First-principles data

compound & system & method & remark & ²H quadrupole coupling C_Q (eQV_zz/h) [MHz] & asymmetry parameter of the nuclear quadrupole interaction \\
\hline
low-density a-InGaZnO$_{4}$ model with ρ = 4.75 g·cm⁻³ & H atom (neighbours In at 1.92 Å (which has 4 O), In at 1.97 Å (4 O); nearest O at 2.69 and 2.72 Å) at an O vacancy holding one H (charge +1; as H on metal; the missing O was bonded to 3 In; nearest metals In at 2.2 Å, In at 2.2 Å, In at 3.0 Å, Zn at 3.2 Å and In at 3.7 Å) & LAK on r2SCAN geometries & such values missed their lab check, which had only other elements; a learned potential made the glass & 0.050 & 0.28 \\